When a 5-layer stack of WSe2 in AbA BcB CaC AcA BaB stacking (sites labeled bottom to top, uppercase for anions and lowercase for cations) is calculated with HSE06 on r²SCAN+rVV10 geometries (remark: not checked against measurements), the vacuum-aligned VBM at Γ (upper-side vacuum) is -5.211 eV, the share of the VBM partial charge density in layer 1 from the bottom is 3 %, the share of the VBM partial charge density in layer 2 from the bottom is 19 %, the share of the VBM partial charge density in layer 3 from the bottom is 40 %, the share of the VBM partial charge density in layer 4 from the bottom is 32 % and the share of the VBM partial charge density in layer 5 from the bottom is 6 %.
When a 5-layer stack of WS2 in AbA CaC AbA BcB CaC stacking (sites labeled bottom to top, uppercase for anions and lowercase for cations) is calculated with r²SCAN+rVV10 (remark: not checked against measurements), the vacuum-aligned VBM at Γ (upper-side vacuum) is -5.408 eV, the share of the VBM partial charge density in layer 1 from the bottom is 2 %, the share of the VBM partial charge density in layer 2 from the bottom is 11 %, the share of the VBM partial charge density in layer 3 from the bottom is 31 %, the share of the VBM partial charge density in layer 4 from the bottom is 41 % and the share of the VBM partial charge density in layer 5 from the bottom is 15 %.
We ran r²SCAN+rVV10 on a 5-layer stack of MoS2 in AbA CaC AbA CaC AcA stacking (sites labeled bottom to top, uppercase for anions and lowercase for cations) (remark: not checked against measurements) and found that its vacuum-aligned VBM at Γ (upper-side vacuum) is -5.489 eV, its share of the VBM partial charge density in layer 1 from the bottom is 6 %, its share of the VBM partial charge density in layer 2 from the bottom is 27 %, its share of the VBM partial charge density in layer 3 from the bottom is 42 %, its share of the VBM partial charge density in layer 4 from the bottom is 21 % and its share of the VBM partial charge density in layer 5 from the bottom is 3 %.